Simulation summary

DFT (r2SCAN) predicts that Al on Si's site next to F on C's site in 4H-SiC (space group P63mc) (in its lowest form at each charge) (remark: not checked against measurements) has a ΔV_rel (q = +2, E_F = E_V) of 6.7 Å3, a relaxation volume of the defect with charge +2, electron chemical potential at the CBM of 7.4 Å3, a biaxial strain coefficient of the formation energy ((001) plane, tensile strain positive) in charge state +2, Fermi energy at the valence-band maximum of -218 meV/%, a rate of change of the formation energy with uniaxial-stress tensile strain along [100], q = +2, Fermi energy at the valence band edge, lowest value over orientations of -114 meV/% and an upper limit over orientations of the formation energy vs. tensile strain slope, uniaxial stress along [100], charge +2, Fermi energy at the valence band edge of -62 meV/%.
hybrid DFT (HSE06) gives Zr replacing Ga complexed with an O interstitial (Zr_Ga–O_i) in beta-Ga2O3 (ground-state structure at each charge state q) (remark: not checked against measurements) a ΔV_rel (q = +1, E_F = E_V) of 15.2 Å3, a relaxation volume of the defect with charge +1, electron chemical potential at the CBM of 22.6 Å3, a biaxial strain coefficient of the formation energy ((001) plane, tensile strain positive) in charge state +1, Fermi energy at the valence-band maximum of -219 meV/% and a strain derivative of the defect formation energy under uniaxial tension along [100], charge state +1, Fermi level at the VBM of -27 meV/%.
DD-r2SCAN predicts that interstitial O in diamond-cubic Ge (space group Fd-3m) (in the lowest form on its migration path) (remark: the same calculation in r2SCAN missed its lab check) has a relaxation volume in charge state 0 of 13.7 Å3.
DFT (PBEsol) predicts that interstitial Sn (Sn_i) in cubic O3Y2 (in the lowest-energy configuration along its migration path) (remark: not checked against measurements) has a ΔV_rel (q = +4, E_F = E_V) of 15.3 Å3 and a relaxation volume of the defect with charge +4, electron chemical potential at the CBM of 31.7 Å3.
RPBE gives interstitial C in Co (space group P63/mmc) (ferromagnetic, most stable site, C next to 6 Co) (remark: rough, from a coarse k-mesh) a V_rel of 6.6 Å3.
DD-r2SCAN gives N on As's site next to a vacancy of Ga in zinc-blende GaAs (space group F-43m) (in its lowest form at each charge) a ΔV_rel (q = -2, E_F = E_V) of -30.6 Å3, a relaxation volume of the defect with charge -2, electron chemical potential at the CBM of -67.0 Å3, a lowest (most negative or least positive) strain derivative of the formation energy among defect orientations, (001) biaxial tension, charge state -2, Fermi level at the valence band maximum of 139 meV/%, a maximum dE_f/dε over defect orientations for biaxial tensile strain in the (001) plane, q = -2, E_F at the VBM of 177 meV/%, a rate of change of the formation energy with uniaxial-stress tensile strain along [110], q = -2, Fermi energy at the valence band edge, lowest value over orientations of 39 meV/% and an upper limit over orientations of the formation energy vs. tensile strain slope, uniaxial stress along [110], charge -2, Fermi energy at the valence band edge of 135 meV/%.
DFT (PBEsol) predicts that interstitial Cr in wurtzite BeO (space group P63mc) (in the lowest form on its migration path) (remark: a rival form or path lies close; not checked against measurements) has a ΔV_rel (q = +3, E_F = E_V) of 18.8 Å3 and a relaxation volume of the defect with charge +3, electron chemical potential at the CBM of 41.9 Å3.
DFT (r2SCAN) predicts that Li replacing Al complexed with Zn replacing Al (Li_Al–Zn_Al) in wurtzite AlN (space group No. 186) (ground-state structure at each charge state q) (remark: the spin is unsure; not checked against measurements) has a relaxation volume in charge state 0 of 7.3 Å3, a slope of the defect formation energy versus biaxial strain in the (001) plane (tensile positive) for charge state 0 of -189 meV/%, a dE_f/dε for uniaxial stress ∥ [100] (ε > 0 in tension, q = 0, min. over orientations) of -69 meV/% and a strain derivative of the defect formation energy for uniaxial stress along [100] (tensile strain positive), charge state 0, maximum over defect orientations of -64 meV/%.
hybrid DFT (HSE06) gives Rh replacing Ge (Rh_Ge) in rutile GeO2 (ground-state structure at each charge state q) (remark: not checked against measurements) a ΔV_rel (q = -1, E_F = E_V) of 5.2 Å3, a relaxation volume of the defect with charge -1, electron chemical potential at the CBM of -3.3 Å3, a biaxial strain coefficient of the formation energy ((001) plane, tensile strain positive) in charge state -1, Fermi energy at the valence-band maximum of -64 meV/% and a strain derivative of the defect formation energy under uniaxial tension along [100], charge state -1, Fermi level at the VBM of -18 meV/%.
DFT (r2SCAN) predicts that interstitial He diffusion in RhSi (space group No. 62) (via kick-out of Si by He, at the rate-limiting saddle point for 3D diffusion, He coordinated by 4 Rh and 3 Si, host Si off-lattice) (remark: rough, from a coarse k-mesh) has a V_rel of 10.0 Å3.
DD-r2SCAN gives Mg on In's site next to Ti on In's site in bixbyite In2O3 (space group Ia-3) (in its lowest form at each charge) (remark: not checked against measurements) a relaxation volume in charge state 0 of -11.8 Å3, a minimum dE_f/dε over defect orientations for biaxial tensile strain in the (001) plane, charge state 0 of 127 meV/%, a max. slope of formation energy vs. (001) biaxial tensile strain across orientational variants of the defect, charge 0 of 148 meV/%, a dE_f/dε for uniaxial stress ∥ [110] (ε > 0 in tension, q = 0, min. over orientations) of 37 meV/% and a strain derivative of the defect formation energy for uniaxial stress along [110] (tensile strain positive), charge state 0, maximum over defect orientations of 59 meV/%.
DD-r2SCAN predicts that Ge replacing Zr complexed with Y replacing Zr (Ge_Zr–Y_Zr) in monoclinic O2Zr (ground-state structure at each charge state q) (remark: not checked against measurements) has a ΔV_rel (q = -1, E_F = E_V) of 4.0 Å3, a relaxation volume of the defect with charge -1, electron chemical potential at the CBM of 3.6 Å3, a biaxial strain coefficient of the formation energy ((001) plane, tensile strain positive) in charge state -1, Fermi energy at the valence-band maximum of 61 meV/% and a strain derivative of the defect formation energy under uniaxial tension along [100], charge state -1, Fermi level at the VBM of -59 meV/%.